DFT results

The recoil ejection of Si(SiH)F2 from the surface of Si(111), with one H on each top Si atom, then modified (added HF: 1.7 per nm²) (kick along the outward normal to the group Si(SiH)F2 as a whole, which has 3 Si-Si bonds to the surface and whose Si lies 2.98 Å below the highest atom, 1.15 nm² cell at 0 K, one trajectory after a recoil of 24.88 eV) was studied in r2SCAN molecular dynamics, where its largest slab-atom displacement at the moment the ejected SiF2(SiH) comes clear equals 0.43 angstrom.
The recoil ejection of Si(CH3)3 from the surface of α-cristobalite SiO2(101) with 2.4 –O–Si(CH₃)₃ and 2.4 OH per nm² (T = 0 K, supercell area 1.63 nm², one trajectory following a 9.128 eV outward normal recoil of the whole Si(CH3)3 species, with its Si atom 2.25 Å deeper than the topmost atom and 1 Si–O bond to the surface) was studied in r2SCAN molecular dynamics, where its largest slab-atom displacement at the moment the ejected Si(CH3)3 comes clear equals 0.88 angstrom.
The recoil ejection of AlCl3 from the surface of rearranged amorphous Al2O3 with OH, then modified by adding 5.4 HCl per nm² (T = 0 K, supercell area 1.11 nm², one trajectory following a 5.273 eV outward normal recoil of the whole AlCl3 species, with its Al atom 1.57 Å deeper than the topmost atom and 1 Al–O bond to the surface) was studied in r2SCAN molecular dynamics (remark: may be off, as the trajectory didn't conserve energy well; a learned potential made the glass), where its largest slab-atom displacement at the moment the ejected AlCl3 comes clear equals 1.24 angstrom.
Within r2SCAN molecular dynamics, the recoil ejection of AlF2 from the surface of AlN(0001), with three F for every four top Al atoms (kick along the outward normal to the group AlF2 as a whole with ligands that it shared with its neighbours, which has 3 Al-N and 2 F-Al bonds to the surface and whose Al lies 1.69 Å below the highest atom, 1.00 nm² cell at 0 K, one trajectory after a recoil of 18.94 eV) is found to have a largest slab-atom displacement at the moment the ejected AlF2 comes clear of 2.41 angstrom.